Calculated properties

Crystal; Symmetry; Case; Functional; Remark; Result
cubic In₂O₃; -; In monovacancy (V_{In}), charge +1, spin 1, on the In site with 6 O at a mean 2.19 Å, about C1 symmetry, nucleus: O with 3 In at 2.17 to 2.29 Å, with the most spin; DD-PBE0 on HSE06 geometries; "a lower, rearranged state exists; the state is in doubt"; "isotropic ¹⁷O hyperfine constant A_iso -23.3 MHz; uniaxial hyperfine constant b of the oxygen-17 nucleus (A∥ = a + 2b) -65.0 MHz; nuclear quadrupole coupling constant of ¹⁷O -14.4 MHz; Voronoi spin population of the atom 0.903 electrons"
monoclinic HfO2; P21/c; Au on Hf's site, charge -2, spin 1/2, about C1 symmetry, nucleus: O with 2 Hf at 1.99 to 2.06 Å and 1 Au at 2.08 Å, 2.08 Å from the atom with the most spin; HSE06; -; "isotropic ¹⁷O hyperfine constant A_iso -74.1 MHz; uniaxial hyperfine constant b of the oxygen-17 nucleus (A∥ = a + 2b) -18.4 MHz; nuclear quadrupole coupling constant of ¹⁷O -3.61 MHz; η_EFG 0.28; Voronoi spin population of the atom 0.112 electrons; PAW-sphere s spin population of the atom 0.009 electrons"